Calculated properties

freestanding (111)-oriented monoclinic Hf0.5Zr0.5O2 (P21/c) thin film with a thickness of 8 cation layers, ordering: alternating Hf/Zr planes, surface substitution: O → 2 F, substitutions per face per cell: 4, cell area: 49 Å² / r2SCAN+rVV10 (remark: not checked against measurements) / average M–O_3c bond length at the higher-vacuum-level surface: 2.06 angstrom / average Bader charge of 3-fold cation-coordinated oxygen at the higher-vacuum-level surface: -1.27 e / average M–O_4c bond length at the higher-vacuum-level surface: 2.22 angstrom / average Bader charge of 4-fold cation-coordinated oxygen at the higher-vacuum-level surface: -1.35 e